Computed values

With r²SCAN, we obtain for a neutral Ge antisite on the N site (GeN) (next to 3 Ge and 1 Si) in cubic SnGe₄SiN₈ (F4̄3m, cubic) (vs. pure elements, 28 atoms/cell) a formation enthalpy of 6.04 eV.